{"formula": "monoclinic Be1 Te2 Zn1", "sg": "Pm, #6", "case": "ordered Pm structure with 50% unlike-atom pairs", "xc": "MACE-MPA-0 (machine-learned potential)", "energy relative to the Pna21 order [meV/atom]": 14.84}
{"formula": "monoclinic ordered Cd₀.₅Hg₀.₅S", "sg": "Cm, #8", "xc": "GGA-PBEsol", "energy relative to the Pna21 order [meV/atom]": -0.528}
{"formula": "AgInTe2", "sg": "Pca21", "xc": "HSE", "remark": "doubtful: it includes the strain energy of another functional's geometry", "energy relative to the Pna21 order [meV/atom]": 65.77}